DFT results

Crystal, Space group, Case, Theory, Remark, Result, lab value
SnGe2SeTe2(11-20) surface, #156, 8.3 Å film, DFT-LDA, -, electron affinity 4.31 eV, -
AgZnPt2, #123, -, GGA-PBE, -, density of states within about 0.4 eV of the Fermi level 0.447 states/eV per atom, -
α-quartz GeO2, P3121, "(0001) surface, 7.7 Å film", HSEsol, -, ionization potential 9.61 eV, -
GeBiSb3Se7, P3m1, "neutral Se-on-Sb antisite (site 3 of 3), 36-atom cell, from the pure elements", optB88-vdW, doubtful: it includes the strain energy of another functional's geometry, formation energy 1.59 eV, -
ilmenite-type cadmium metastannate(0001) surface, -, 10.0 Å film, GGA-PBEsol, -, ionization potential 6.44 eV, -
tantalum(IV) sulfide (TaS2), #166, "two-dimensional structure, 1 layer", DFT-LDA, doubtful: it includes the strain energy of another functional's geometry, formation energy -1.13 eV per atom, -
FeNi(110) surface, #129, 7.0 Å film, GGA-PBE, -, net magnetic moment 1.70 μB per atom, -
Al5Cu2Rh5Nb2, #99, -, GGA-PBEsol, -, lattice constant a 2.915 Å; lattice constant c 22.47 Å, -
InGa3Al2As5N, Cm, -, WC, -, energy of mixing from InGa3Al2N6 and InGa3Al2As6 in the Cm structure 156.2 meV/atom, -
Al2ScN3, #186, "neutral missing N atom (next to 1 Al and 3 Sc), 48-atom cell, from the pure elements", r²SCAN+rVV10, doubtful: it includes the strain energy of another functional's geometry, formation energy 4.67 eV, -
Hg4ZnS5, R3m, "(11-20) surface, 4.2 Å film", GGA-PBE, -, electron affinity 4.32 eV, -
AlZnScO4(11-20) surface, #160, 6.5 Å film, GGA-PBEsol, -, surface energy 0.43 J/m², -
In3NPAs(11-20) surface, #156, 6.0 Å film, r²SCAN+rVV10, -, electron affinity 4.48 eV, -
AlGaO3, #4, "N atom occupying an O lattice site (next to 1 Al and 2 Ga), 16.7% N", GGA-PBE, -, net spin moment of the cell 1 μB; largest spin moment on one atom 0.287 μB, -
RuMo(110) surface, #221, 6.6 Å film, r²SCAN+D3(BJ)-ATM, doubtful, surface energy 2.51 J/m², -
ordered In0.75Ga0.25Se, #156, "Cl atom occupying a Se lattice site (site 1 of 4), 1 in 16", PBE+D3(BJ), "doubtful: the moment doesn't fit the electron count, so bands are partly filled on this k-mesh", net spin moment of the cell 0.556 μB; largest spin moment on one atom 0.052 μB, -
AlScYN3, #156, -, MACE-MPA-0+D3(BJ) (machine-learned potential), -, volume 11.2 Å³ per atom, -
CsCl-type AuMg(110) surface, -, 11.5 Å film, PET-OMAD-S (machine-learned potential), -, surface energy 0.88 J/m², -
B12P6As3Bi2Sb, #6, -, GFN1-xTB (tight binding), -, mean electron effective mass 0.54 electron masses, -
MoWNbSi6(100) surface, #42, 4.6 Å film, GGA-PBEsol, -, work function 4.27 eV, -
ordered Ge0.2Si0.8, #12, -, DFT-LDA, -, theoretical widest gap near the Fermi level 0.290 eV; theoretical gap between filled and empty levels 0.290 eV, "Ge0.2Si0.8 (alloy, amorphous): optical gap = 1.62 eV (film, hydrogenated (a-Si1-xGex:H), glow discharge)"
Ge7S2SeTe4, #8, "neutral missing Te atom (site 4 of 4), 42-atom cell", GGA-PBE, -, mean outward shift of the defect site's first shell of neighbours -0.189 Å; largest shift of a host atom 1.004 Å, -
ilmenite-type magnesium metastannate(11-20) surface, #148, 10.7 Å film, DFT-LDA, -, ionization potential 7.08 eV, -
ordered Hf0.5Zr0.5Se1.5Te0.5, #6, "two-dimensional structure, 3 layers", DFT-LDA, -, work function 5.27 eV, -